DFT results

compound & symmetry & system & theory & remark & local magnetic moment on the Ti atom in charge state +1, within its PAW sphere [μ_B] & local magnetic moment on the Ti atom in charge state 0, within its PAW sphere [μ_B] \\
\hline
ordered Mg$_{0.75}$Cd$_{0.25}$Te & P-43m & interstitial Ti atom (Ti$_{i}$), alloy with an ordered atomic arrangement & r2SCAN+rVV10 & the spin is unsure; a lower state may be missing & 2.04 & 1.53 \\